Simulation summary

Crystal  Symmetry  Case  Functional  Remark  Result
Sr2LaFe3O9  #164  neutral Fe-site vacancy (site 1 of 2), simulation box of 45 atoms  r2SCAN+rVV10  -  electronic DOS in a window of about ±0.4 eV centered on the Fermi energy 0.148 states/eV per atom; spin polarisation near the Fermi level 1.95 %; total spin magnetic moment of the cell 30.63 μ_B; maximum spin magnetic moment on a single atom 3.372 μ_B
Fe3Co3Ni  #1  -  r²SCAN  -  electronic DOS in a window of about ±0.4 eV centered on the Fermi energy 0.619 states/eV per atom; spin polarisation near the Fermi level -57.71 %; maximum spin magnetic moment on a single atom 2.814 μ_B
Ir4Rh2Co2Al7Ga  #12  near pair  r²SCAN  doubtful  electronic DOS in a window of about ±0.4 eV centered on the Fermi energy 0.364 states/eV per atom
YAlGe  I4/mmm  -  rev-vdW-DF2  -  electronic DOS in a window of about ±0.4 eV centered on the Fermi energy 0.428 states/eV per atom
LaRh2NiB  #10  -  r²SCAN  -  electronic DOS in a window of about ±0.4 eV centered on the Fermi energy 0.220 states/eV per atom
BaMgPt2Zn  #119  neutral Zn-site vacancy, simulation box of 25 atoms  HSE  -  electronic DOS in a window of about ±0.4 eV centered on the Fermi energy 0.280 states/eV per atom
Bi2O2Te  #139  Gd on the Bi site, 1/10 substitution  HSE12s  -  electronic DOS in a window of about ±0.4 eV centered on the Fermi energy 0.013 states/eV per atom; total spin magnetic moment of the cell 7 μ_B; maximum spin magnetic moment on a single atom 6.972 μ_B
FeCo2AlC  P2/m  Mn substituting for Fe, 1 in 6  r²SCAN  -  electronic DOS in a window of about ±0.4 eV centered on the Fermi energy 0.599 states/eV per atom; spin polarisation near the Fermi level -30.77 %; total spin magnetic moment of the cell 23.77 μ_B; maximum spin magnetic moment on a single atom 2.309 μ_B
PdNi4In  #216  Al on the In site, 1/4 substitution  GGA-PBEsol  -  electronic DOS in a window of about ±0.4 eV centered on the Fermi energy 1.151 states/eV per atom
Sr2AgZn4Ga3  #21  -  HSE12  -  electronic DOS in a window of about ±0.4 eV centered on the Fermi energy 0.336 states/eV per atom
La2MnIr3Si4  #21  -  HSE  -  electronic DOS in a window of about ±0.4 eV centered on the Fermi energy 0.453 states/eV per atom; spin polarisation near the Fermi level 1.85 %; maximum spin magnetic moment on a single atom 4.071 μ_B
Zr3In2Al  #123  -  r2SCAN+SOC  -  electronic DOS in a window of about ±0.4 eV centered on the Fermi energy 0.632 states/eV per atom
MgIn2  C2/c  -  vdW-DF3-opt2  -  electronic DOS in a window of about ±0.4 eV centered on the Fermi energy 0.400 states/eV per atom
TaNbW4Mo2  #115  -  v2-sregTM  -  electronic DOS in a window of about ±0.4 eV centered on the Fermi energy 0.432 states/eV per atom
L11 PtCu  #166  Cr on the Cu site, 1/16 substitution  HSE  -  electronic DOS in a window of about ±0.4 eV centered on the Fermi energy 0.383 states/eV per atom; spin polarisation near the Fermi level 9.14 %; maximum spin magnetic moment on a single atom 3.555 μ_B
ScZnIn2  #63  neutral H at an interstitial site, simulation box of 32 atoms  HSE  -  electronic DOS in a window of about ±0.4 eV centered on the Fermi energy 0.330 states/eV per atom